formula	space group	functional	result
CrRh2Ge	I4/mmm	PBEsol+DMFT	long-time d-shell moment in the paramagnet (maximum over sites) 2.746 Bohr magnetons; max. instantaneous d moment 3.143 Bohr magnetons
SrCu3Ge4O12	Im-3	PBEsol+DMFT	long-time d-shell moment in the paramagnet (maximum over sites) 0.866 Bohr magnetons; max. instantaneous d moment 0.942 Bohr magnetons
monoclinic Fe-Pt-Ni compound Fe3Pt2Ni	C2/m	PBEsol+DMFT	long-time d-shell moment in the paramagnet (maximum over sites) 2.453 Bohr magnetons; max. instantaneous d moment 2.727 Bohr magnetons
trigonal manganese oxide (Mn6O)	P-31m	PBEsol+DMFT	long-time d-shell moment in the paramagnet (maximum over sites) 0.636 Bohr magnetons; max. instantaneous d moment 2.175 Bohr magnetons; mass enhancement m*/m 1.834